First-principles data

At the r²SCAN+rVV10 with HSE06 band edges level, 1L-MoSTe/1L-HfS₂ (remark: unreliable, as it has next to no gap; this method failed a lab check: barrier for holes) shows a valence band offset ΔEv (positive if lower in MoSTe) of -1.68 eV.
According to PBEsol, a (10-10) slab of Ti₃V₂Ge₃ (space group P6₃/mcm) has a surface energy γ of 2.21 J m⁻².